Simulation summary

Crystal & Symmetry & Case & Functional & Remark & Surface energy γ [J/m^2] \\
\hline
Fe$_{2}$CoPtB$_{2}$ & Fmm2, orthorhombic & (110) face, 7.4 Å thick & HISS & doubtful: it includes the strain energy of another functional's geometry & 1.67 \\
AgCl & P4$_{2}$/mnm, tetragonal & (110) face, 22.5 Å thick & HISS & doubtful: it includes the strain energy of another functional's geometry & 0.28 \\
LaYAgAl & P4mm, tetragonal & (110) face, 5.0 Å thick & LDA & doubtful: it includes the strain energy of another functional's geometry & 1.10 \\
MoPtNi2 & I-4m2 & (100) surface, 3.6 Å film & EAM (force field) & - & 2.22 \\
BaCa$_{3}$Pd & I4mm, tetragonal & (100) face, 11.4 Å thick & SCAN+rVV10 & doubtful: it includes the strain energy of another functional's geometry & 0.53 \\
Ba$_{3}$CaMg & Cmcm, orthorhombic & (001) face, 9.3 Å thick & r2SCAN & - & 0.35 \\
IrIn$_{2}$ & I4/mcm, tetragonal & (101) face, 8.5 Å thick & PBEsol & - & 1.04 \\
Cu$_{3}$InSe$_{4}$ & I$\bar{4}$2m, tetragonal & (100) face, 8.4 Å thick & r2SCAN & - & 0.75 \\
ordered ZnSe$_{0.5}$Te$_{0.5}$ & Cm, monoclinic & (010) face, 8.3 Å thick & MACE-MPA-0+D3(BJ) (machine-learned potential) & - & 0.45 \\
NbCoGe & P6$_{3}$mc, hexagonal & (11$\bar{2}$0) face, 8.0 Å thick & MACE-MPA-0 (machine-learned potential) & - & 2.18 \\
Hg$_{2}$ZnSTe$_{2}$ & I$\bar{4}$m2, tetragonal & (100) face, 10.9 Å thick & HSE06 & doubtful: it includes the strain energy of another functional's geometry & 0.18 \\
RhCoPt$_{2}$ & R$\bar{3}$m, rhombohedral & (11$\bar{2}$0) face, 8.1 Å thick & BEEF-vdW & doubtful: it includes the strain energy of another functional's geometry & 2.02 \\